Simulation summary

formula & system & theory & remark & result \\
\hline
oxygen vacancy (V_O) in amorphous indium gallium zinc oxide with In:Ga:Zn = 3:1:1 & sample #4 (168 atoms), Fermi level at the CBM, relative to ½O2 & r2SCAN & a learned potential made the glass; not checked against measurements & ΔEf of the most stable configuration among the sites, q = +2 1.53 eV; ΔEf of the most stable configuration among the sites, q = 0 2.59 eV \\
an O vacancy in amorphous InGaZnO4 (cooled at 270 K/ps) & 168-atom sample no. 5, Fermi level at the conduction band minimum, against ½O2 & HSE06 & a learned potential made the glass; not checked against measurements & ΔEf of the most stable configuration among the sites, q = 0 2.07 eV \\
oxygen vacancy (V_O) in amorphous indium gallium zinc oxide with In:Ga:Zn = 1:3:6 & sample #4 (154 atoms), Fermi level at the CBM, relative to ½O2 & HSE06 (relaxed in HSE06) & a learned potential made the glass; not checked against measurements & ΔEf of the most stable configuration among the sites, q = 0 2.54 eV \\
an O vacancy in amorphous In-Ga-Zn oxide (In:Ga:Zn = 3:1:2) & 168-atom sample no. 7, Fermi level at the conduction band minimum, against ½O2 & DD-PBE0 & a learned potential made the glass; not checked against measurements & ΔEf of the most stable configuration among the sites, q = +2 2.04 eV; ΔEf of the most stable configuration among the sites, q = 0 2.70 eV \\
interstitial H in non-crystalline Ga-Zn oxide of metal ratio Ga:Zn = 1:1 & sample #2 (162 atoms), Fermi level at the CBM, relative to ½H2 & DD-PBE0 & a learned potential made the glass; not checked against measurements; includes a lasting rearrangement of the glass & formation energy of a hydroxyl with two nearby trapped electrons at the most stable site in charge state -1 -0.80 eV \\
V_O in amorphous In-Ga-O (In:Ga = 1:5 at. ratio) & sample #3 (180 atoms), Fermi level at the CBM, relative to ½O2 & r2SCAN & a learned potential made the glass; not checked against measurements & ΔEf of the most stable configuration among the sites, q = +2 2.47 eV; ΔEf of the most stable configuration among the sites, q = 0 2.99 eV \\
interstitial H in non-crystalline Ga-Zn oxide of metal ratio Ga:Zn = 1:5 & sample #2 (150 atoms), Fermi level at the CBM, relative to ½H2 & HISS & a learned potential made the glass; not checked against measurements & ΔEf of the most stable configuration among the sites, q = +1 -0.63 eV; defect formation energy at the lowest-energy site (q = -1, only the hydride counted for q = -1) -0.59 eV; formation energy of a hydroxyl with two nearby trapped electrons at the most stable site in charge state -1 -0.23 eV \\
an O vacancy in amorphous In-Ga-Zn oxide (In:Ga:Zn = 2:1:1) & 171-atom sample no. 8, Fermi level at the conduction band minimum, against ½O2 & r2SCAN & a learned potential made the glass; not checked against measurements & ΔEf of the most stable configuration among the sites, q = +2 1.54 eV; ΔEf of the most stable configuration among the sites, q = 0 2.61 eV \\